Computed values

With r2SCAN meta-GGA, we obtain for La2HfO5 in C2/c an O a-axis RMS displacement at 298 K of 0.092 Å, an rms vibrational amplitude of O in the b direction at 298 K of 0.087 Å and a u_rms,∥c(O, 298 K) of 0.086 Å.
With r2SCAN meta-GGA, we obtain for Ba2Sc2O5 in Pnma, no. 62 a Ba a-axis RMS displacement at 298 K of 0.089 Å, an rms vibrational amplitude of Ba in the b direction at 298 K of 0.076 Å, a u_rms,∥c(Ba, 298 K) of 0.085 Å, a Sc a-axis RMS displacement at 298 K of 0.071 Å, an rms vibrational amplitude of Sc in the b direction at 298 K of 0.082 Å and a u_rms,∥c(Sc, 298 K) of 0.072 Å.
Calculations on GdBi2O4Cl in P4/mmm, no. 123 with r2SCAN meta-GGA yield a u_rms,∥c(Cl, 298 K) of 0.137 Å and an rms vibrational amplitude of chlorine in a direction perpendicular to c at 298 K of 0.133 Å.
With r2SCAN meta-GGA, we obtain for Ba2Cu2O3 in C2/m, no. 12 an O a-axis RMS displacement at 298 K of 0.123 Å, an rms vibrational amplitude of O in the b direction at 298 K of 0.162 Å and a u_rms,∥c(O, 298 K) of 0.124 Å.
Calculations on SrGaTaO5 in C2/c with r2SCAN meta-GGA yield a Sr a-axis RMS displacement at 298 K of 0.107 Å, an rms vibrational amplitude of Sr in the b direction at 298 K of 0.070 Å, a u_rms,∥c(Sr, 298 K) of 0.139 Å, a Ga a-axis RMS displacement at 298 K of 0.069 Å, an rms vibrational amplitude of Ga in the b direction at 298 K of 0.064 Å and a u_rms,∥c(Ga, 298 K) of 0.074 Å.
With r2SCAN+U, we obtain for clinopyroxene SrCoGe2O6 a Sr a-axis RMS displacement at 298 K of 0.096 Å, an rms vibrational amplitude of Sr in the b direction at 298 K of 0.074 Å, a u_rms,∥c(Sr, 298 K) of 0.083 Å, a Co a-axis RMS displacement at 298 K of 0.081 Å, an rms vibrational amplitude of Co in the b direction at 298 K of 0.076 Å and a u_rms,∥c(Co, 298 K) of 0.071 Å.
Calculations on BaZnOSe in P3m1, no. 156 with r2SCAN meta-GGA yield a u_rms,∥c(Ba, 298 K) of 0.140 Å, an rms vibrational amplitude of barium in a direction perpendicular to c at 298 K of 0.103 Å, a u_rms,∥c(Zn, 298 K) of 0.105 Å, an rms vibrational amplitude of zinc in a direction perpendicular to c at 298 K of 0.125 Å, a u_rms,∥c(O, 298 K) of 0.107 Å and an rms vibrational amplitude of oxygen in a direction perpendicular to c at 298 K of 0.121 Å.
Calculations on Ca2Zn2P3 in C2/m, no. 12 with r2SCAN meta-GGA yield a Ca a-axis RMS displacement at 298 K of 0.096 Å, an rms vibrational amplitude of Ca in the b direction at 298 K of 0.093 Å, a u_rms,∥c(Ca, 298 K) of 0.086 Å, a Zn a-axis RMS displacement at 298 K of 0.102 Å, an rms vibrational amplitude of Zn in the b direction at 298 K of 0.093 Å and a u_rms,∥c(Zn, 298 K) of 0.095 Å.
Calculations on thallium pentaphosphide in Pmc2_1, no. 26 with r2SCAN meta-GGA yield a Tl a-axis RMS displacement at 298 K of 0.307 Å, an rms vibrational amplitude of Tl in the b direction at 298 K of 0.150 Å, a u_rms,∥c(Tl, 298 K) of 0.169 Å, a P a-axis RMS displacement at 298 K of 0.104 Å, an rms vibrational amplitude of P in the b direction at 298 K of 0.134 Å and a u_rms,∥c(P, 298 K) of 0.115 Å.
Calculations on Mg2NiF6 in P4_2/mnm, no. 136 with r2SCAN+U yield a u_rms,∥c(Mg, 298 K) of 0.071 Å, an rms vibrational amplitude of magnesium in a direction perpendicular to c at 298 K of 0.079 Å, a u_rms,∥c(Ni, 298 K) of 0.067 Å, an rms vibrational amplitude of nickel in a direction perpendicular to c at 298 K of 0.073 Å, a u_rms,∥c(F, 298 K) of 0.083 Å and an rms vibrational amplitude of fluorine in a direction perpendicular to c at 298 K of 0.097 Å.
With r2SCAN meta-GGA, we obtain for Cs4IrO4 in C2/m, no. 12 a Cs a-axis RMS displacement at 298 K of 0.143 Å, an rms vibrational amplitude of Cs in the b direction at 298 K of 0.139 Å, a u_rms,∥c(Cs, 298 K) of 0.141 Å, an Ir a-axis RMS displacement at 298 K of 0.107 Å, an rms vibrational amplitude of Ir in the b direction at 298 K of 0.098 Å and a u_rms,∥c(Ir, 298 K) of 0.111 Å.
With r2SCAN+rVV10, we obtain for CaSnS2 in P2_1/m, no. 11 a S a-axis RMS displacement at 298 K of 0.102 Å, an rms vibrational amplitude of S in the b direction at 298 K of 0.094 Å and a u_rms,∥c(S, 298 K) of 0.097 Å.
Calculations on CoTi2O2(PO4)2 in P2_1/c, no. 14 with r2SCAN+U yield a P a-axis RMS displacement at 298 K of 0.062 Å, an rms vibrational amplitude of P in the b direction at 298 K of 0.062 Å, a u_rms,∥c(P, 298 K) of 0.068 Å, an O a-axis RMS displacement at 298 K of 0.091 Å, an rms vibrational amplitude of O in the b direction at 298 K of 0.085 Å and a u_rms,∥c(O, 298 K) of 0.091 Å.
Calculations on CdZnCo2F8 in Cmmm, no. 65 with r2SCAN+U yield a Cd a-axis RMS displacement at 298 K of 0.126 Å, an rms vibrational amplitude of Cd in the b direction at 298 K of 0.085 Å, a u_rms,∥c(Cd, 298 K) of 0.079 Å, a Zn a-axis RMS displacement at 298 K of 0.101 Å, an rms vibrational amplitude of Zn in the b direction at 298 K of 0.092 Å and a u_rms,∥c(Zn, 298 K) of 0.078 Å.
Calculations on Ti4GeC3 MAX phase with r2SCAN meta-GGA yield a u_rms,∥c(Ti, 298 K) of 0.052 Å, an rms vibrational amplitude of titanium in a direction perpendicular to c at 298 K of 0.052 Å, a u_rms,∥c(Ge, 298 K) of 0.054 Å, an rms vibrational amplitude of germanium in a direction perpendicular to c at 298 K of 0.095 Å, a u_rms,∥c(C, 298 K) of 0.061 Å and an rms vibrational amplitude of carbon in a direction perpendicular to c at 298 K of 0.058 Å.
Calculations on Y2As4O9 in P-1, no. 2 with r2SCAN meta-GGA yield an Y a-axis RMS displacement at 298 K of 0.079 Å, an rms vibrational amplitude of Y in the b direction at 298 K of 0.074 Å, a u_rms,∥c(Y, 298 K) of 0.102 Å, an As a-axis RMS displacement at 298 K of 0.113 Å, an rms vibrational amplitude of As in the b direction at 298 K of 0.093 Å and a u_rms,∥c(As, 298 K) of 0.092 Å.
Calculations on CaMn(SeO4)2 in I-4m2, no. 119 with r2SCAN+U yield a u_rms,∥c(O, 298 K) of 0.104 Å and an rms vibrational amplitude of oxygen in a direction perpendicular to c at 298 K of 0.128 Å.
Calculations on Tl2MnHf2Se6 in C2/m, no. 12 with r2SCAN+rVV10 yield a Hf a-axis RMS displacement at 298 K of 0.096 Å, an rms vibrational amplitude of Hf in the b direction at 298 K of 0.099 Å, a u_rms,∥c(Hf, 298 K) of 0.112 Å, a Se a-axis RMS displacement at 298 K of 0.101 Å, an rms vibrational amplitude of Se in the b direction at 298 K of 0.099 Å and a u_rms,∥c(Se, 298 K) of 0.109 Å.
Calculations on AlSiSe in R-3m, no. 166 with r2SCAN+rVV10 yield a u_rms,∥c(Al, 298 K) of 0.107 Å, an rms vibrational amplitude of aluminum in a direction perpendicular to c at 298 K of 0.098 Å, a u_rms,∥c(Si, 298 K) of 0.103 Å, an rms vibrational amplitude of silicon in a direction perpendicular to c at 298 K of 0.088 Å, a u_rms,∥c(Se, 298 K) of 0.111 Å and an rms vibrational amplitude of selenium in a direction perpendicular to c at 298 K of 0.092 Å.
With r2SCAN meta-GGA, we obtain for La2RhIn8 in P4/mmm, no. 123 a u_rms,∥c(La, 298 K) of 0.079 Å, an rms vibrational amplitude of lanthanum in a direction perpendicular to c at 298 K of 0.077 Å, a u_rms,∥c(Rh, 298 K) of 0.088 Å, an rms vibrational amplitude of rhodium in a direction perpendicular to c at 298 K of 0.079 Å, a u_rms,∥c(In, 298 K) of 0.104 Å and an rms vibrational amplitude of indium in a direction perpendicular to c at 298 K of 0.108 Å.
With r2SCAN+rVV10, we obtain for ZnInAlTe2Se2 in P1 a Zn a-axis RMS displacement at 298 K of 0.123 Å, an rms vibrational amplitude of Zn in the b direction at 298 K of 0.122 Å, a u_rms,∥c(Zn, 298 K) of 0.123 Å, an In a-axis RMS displacement at 298 K of 0.121 Å, an rms vibrational amplitude of In in the b direction at 298 K of 0.119 Å and a u_rms,∥c(In, 298 K) of 0.111 Å.
With r2SCAN+U, we obtain for MgCoO2 in P21/m an O a-axis RMS displacement at 298 K of 0.068 Å, an rms vibrational amplitude of O in the b direction at 298 K of 0.068 Å and a u_rms,∥c(O, 298 K) of 0.068 Å.
Calculations on TlHgCl3 in Pnma, no. 62 with r2SCAN+rVV10 yield a Tl a-axis RMS displacement at 298 K of 0.195 Å, an rms vibrational amplitude of Tl in the b direction at 298 K of 0.173 Å, a u_rms,∥c(Tl, 298 K) of 0.164 Å, a Hg a-axis RMS displacement at 298 K of 0.178 Å, an rms vibrational amplitude of Hg in the b direction at 298 K of 0.163 Å and a u_rms,∥c(Hg, 298 K) of 0.148 Å.
With r2SCAN+U+rVV10, we obtain for ZnMn3O7·3H2O in R-3 a u_rms,∥c(H, 298 K) of 0.219 Å and an rms vibrational amplitude of hydrogen in a direction perpendicular to c at 298 K of 0.214 Å.
Calculations on manganese phosphorus trisulfide in P-31m, no. 162 with r2SCAN+rVV10 yield a u_rms,∥c(Mn, 298 K) of 0.149 Å, an rms vibrational amplitude of manganese in a direction perpendicular to c at 298 K of 0.108 Å, a u_rms,∥c(P, 298 K) of 0.112 Å, an rms vibrational amplitude of phosphorus in a direction perpendicular to c at 298 K of 0.086 Å, a u_rms,∥c(S, 298 K) of 0.124 Å and an rms vibrational amplitude of sulfur in a direction perpendicular to c at 298 K of 0.099 Å.
With r2SCAN meta-GGA, we obtain for Gd3NiAlS7 in P6_3, no. 173 a u_rms,∥c(Gd, 298 K) of 0.091 Å, an rms vibrational amplitude of gadolinium in a direction perpendicular to c at 298 K of 0.090 Å, a u_rms,∥c(Ni, 298 K) of 0.093 Å, an rms vibrational amplitude of nickel in a direction perpendicular to c at 298 K of 0.091 Å, a u_rms,∥c(Al, 298 K) of 0.077 Å and an rms vibrational amplitude of aluminum in a direction perpendicular to c at 298 K of 0.092 Å.
With r2SCAN meta-GGA, we obtain for NaPrO2 in I4_1/amd, no. 141 a u_rms,∥c(Na, 298 K) of 0.222 Å, an rms vibrational amplitude of sodium in a direction perpendicular to c at 298 K of 0.095 Å, a u_rms,∥c(Pr, 298 K) of 0.076 Å, an rms vibrational amplitude of praseodymium in a direction perpendicular to c at 298 K of 0.071 Å, a u_rms,∥c(O, 298 K) of 0.099 Å and an rms vibrational amplitude of oxygen in a direction perpendicular to c at 298 K of 0.087 Å.
Calculations on strontium metatantalate in C2/m, no. 12 with r2SCAN meta-GGA yield a Sr a-axis RMS displacement at 298 K of 0.114 Å, an rms vibrational amplitude of Sr in the b direction at 298 K of 0.078 Å, a u_rms,∥c(Sr, 298 K) of 0.084 Å, a Ta a-axis RMS displacement at 298 K of 0.064 Å, an rms vibrational amplitude of Ta in the b direction at 298 K of 0.057 Å and a u_rms,∥c(Ta, 298 K) of 0.069 Å.
Calculations on monoclinic CuNb2O6 in P21/c with r2SCAN meta-GGA yield an O a-axis RMS displacement at 298 K of 0.077 Å, an rms vibrational amplitude of O in the b direction at 298 K of 0.081 Å and a u_rms,∥c(O, 298 K) of 0.084 Å.
With r2SCAN+U, we obtain for Sr2Ti6O13 in C2/m, no. 12 an O a-axis RMS displacement at 298 K of 0.089 Å, an rms vibrational amplitude of O in the b direction at 298 K of 0.090 Å and a u_rms,∥c(O, 298 K) of 0.086 Å.
Calculations on LaAsP4 in P21/m with r2SCAN meta-GGA yield a La a-axis RMS displacement at 298 K of 0.106 Å, an rms vibrational amplitude of La in the b direction at 298 K of 0.086 Å, a u_rms,∥c(La, 298 K) of 0.085 Å, an As a-axis RMS displacement at 298 K of 0.110 Å, an rms vibrational amplitude of As in the b direction at 298 K of 0.094 Å and a u_rms,∥c(As, 298 K) of 0.098 Å.
Calculations on gallium tantalate in C2/m, no. 12 with r2SCAN meta-GGA yield an O a-axis RMS displacement at 298 K of 0.084 Å, an rms vibrational amplitude of O in the b direction at 298 K of 0.084 Å and a u_rms,∥c(O, 298 K) of 0.077 Å.